Q: What does a learned potential, on slabs that it relaxed and DFT didn't give for Nb5KO8 [P4/m]?
A: The mean surface energy γ of the equilibrium morphology (slabs relaxed by ML force field, not by DFT) is 1.32 J m⁻², the percentage area of the dominant form in the equilibrium habit, from slabs optimised with a machine-learned interatomic potential and not DFT is 57 %, the Wulff shape flatness (MLIP-relaxed slabs, no DFT relaxation) is 1, the elongation of the Wulff polyhedron based on surface slabs relaxed by a machine-learned force field instead of DFT is 1.41 and the sphericity Ψ of the Wulff construction from slabs optimized with a machine-learned interatomic potential and not with DFT is 0.88.

Q: What does r2SCAN meta-GGA give for ordered CdGe0.75Si0.25P2 [P-4]?
A: The formation energy is -0.2 eV atom⁻¹.

Q: What does r2SCAN meta-GGA give for VAsO4 [P-1]?
A: The cell volume per atom is 17 Å³ per atom.

Q: What does r2SCAN meta-GGA give for the (10-11) surface of Li2BaSrP2 [P-3m1] (remark: may be polar)?
A: The E_surf is 0.9 J m⁻².

Task: estimate the HSE06 hybrid DFT result for Pb8Tc2O11 [P4/nnc].
Answer: computed smallest direct band-gap energy E_g,dir 1.09 eV

Task: estimate the r2SCAN meta-GGA result for Al3Zr12Mg [P-6m2].
Answer: crystallographic density D_x 5.81 g cm⁻³, decomposition energy (negative if stable) 26 meV/atom, cohesive energy 5.26 eV atom⁻¹ and electronic DOS g(E_F) 0.98 per eV per atom

Q: What does r2SCAN, harmonic give for Ag3SiO4 [R3c]?
A: The lowest Γ-point optical phonon frequency (r2SCAN, negative if imaginary) is 38 cm-1, the highest optical phonon frequency at the Gamma point calculated with r2SCAN without LO/TO splitting is 862 cm-1, the min. cell-doubling phonon freq. (r2SCAN, imaginary as negative) is 32 cm-1, the max. imag. phonon freq. (r2SCAN, listed as negative, 0 if none) is 0 cm-1, the max. phonon freq. (r2SCAN) is 862 cm-1 and the r2SCAN phonon frequency averaged over all modes is 313 cm-1.

Q: What does r2SCAN+rVV10 give for Sn3Zn2CdN6 [P31m]?
A: The net spin moment is 0.0 μ_B/atom.

Q: What does HSE06 hybrid DFT give for ZnCu8Ca7O16 [P-4m2]?
A: The computed band gap E_g is 2.6 eV.

Q: What does r2SCAN meta-GGA give for Fe2SiB2 [P4/mbm]?
A: The maximum local magnetic moment is 1.58 Bohr magnetons, the saturation magnetization is 0.87 T, the magnitude of the spin polarization at the Fermi level is 32 % and the energy change from FM to the most stable non-FM ordering is 35 meV per magnetic atom.

Q: What does r2SCAN meta-GGA give for Ga7AgGd8O24 [P-1]?
A: The cell volume per atom is 12 Å³ per atom.

Task: estimate the HSE06+D3 result for Al4GaRhNi4 [R3m].
Answer: formation energy -0.8 eV atom⁻¹

Task: estimate the rev-vdW-DF2 result for ScO4N [Cmme].
Answer: crystallographic density D_x 2.56 g cm⁻³

Q: What does r2SCAN+rVV10 give for AuPO3 [Pmma]?
A: The cell volume per atom is 13 Å³ per atom.

Task: estimate the G0W0@r2SCAN result for MgY2GeO6 [R3].
Answer: computed E_g^G₀W₀ 7.33 eV

Q: What does learned potential, on a structure that it relaxed and DFT didn't give for the (01-1) facet of InIrCa4 [P-1]?
A: The O adsorption energy from a machine-learned potential (geometry optimized with that potential, not DFT) is -1.98 eV, the MLIP adsorption energy of OH at the MLIP-relaxed geometry, without DFT relaxation is -2.41 eV and the E_ads(O) − E_ads(OH) (ML potential energies and geometry, not DFT-relaxed) is 0.42 eV.